DFT results

crystal	space group	system	theory	result
GaNbO6Sr2	I4/m, #87	at 300 kelvin	r2SCAN	frequency at which the normalised accumulated lattice thermal conductivity for 100 nm crystallites reaches 50% 177 cm⁻¹; frequency at which the normalised accumulated lattice thermal conductivity for 100 nm crystallites reaches 90% 384 cm⁻¹
B5F3O7Pb	Cmc21, #36	at 300 kelvin	r2SCAN	frequency at which the normalised accumulated lattice thermal conductivity for 100 nm crystallites reaches 50% 142 cm⁻¹